Calculated properties

bare (100)-oriented copper surface, ordered monolayer of the alkyne C10H18 (R-C≡CH → RCC* + ½ H2, R = octyl), 1-molecule cell, 3.94 molecules/nm² by rev-vdW-DF2 (remark: this kind of calculation missed its lab check; such tilts were far too large) -> tilt of the tails from the surface normal 49 degrees
bare Au(111), ordered monolayer of the phosphonic acid C4H11O3P (R-PO(OH)2 → RPO3H* + ½ H2, R = butyl), 3.43 molecules per nm², 1 per cell by rev-vdW-DF2 (remark: this kind of calculation missed its lab check; such tilts were far too large; without the herringbone reconstruction) -> tilt of the tails from the surface normal 65 degrees
clean α-Al2O3(0001) surface, ordered monolayer of the amine C12H27N (R-NH2 → RNH2*, R = dodecyl), 1-molecule cell, 5.11 molecules/nm² by rev-vdW-DF2 (remark: this kind of calculation missed its lab check; such tilts were far too large) -> tilt of the tails from the surface normal 32 degrees
bare (0001)-oriented ruthenium surface, ordered monolayer of the alkyne C8H6 (R-C≡CH → RCC* + ½ H2, R = phenyl), 1-molecule cell, 3.17 molecules/nm² by rev-vdW-DF2 (remark: this kind of calculation missed its lab check; such tilts were far too large) -> tilt of the tails from the surface normal 38 degrees
adsorbate-free monoclinic HfO2(-111) surface, ordered monolayer of the sulfonic acid C12H26O3S (R-SO3H → RSO3* + H*, R = dodecyl, H* on a surface anion), 1-molecule cell, 2.29 molecules/nm² by rev-vdW-DF2 (remark: this kind of calculation missed its lab check; such tilts were far too large) -> tilt of the tails from the surface normal 67 degrees
bare (110)-oriented tungsten surface, ordered monolayer of the sulfonic acid C4H10O3S (R-SO3H → RSO3* + ½ H2, R = butyl), 1-molecule cell, 4.72 molecules/nm² by rev-vdW-DF2 (remark: this kind of calculation missed its lab check; such tilts were far too large) -> tilt of the tails from the surface normal 41 degrees
unmodified Cu2O (111) surface, ordered monolayer of the carboxylic acid C12H24O3 (R-COOH → RCOO* + H*, R = 11-hydroxyundecyl, H* on a surface anion), 1-molecule cell, 3.23 molecules/nm² by rev-vdW-DF2 (remark: this kind of calculation missed its lab check; such tilts were far too large; a non-stoichiometric surface may be more stable; protons moved, so the layer isn't quite the equation's product; includes a rearrangement of the surface) -> tilt of the tails from the surface normal 54 degrees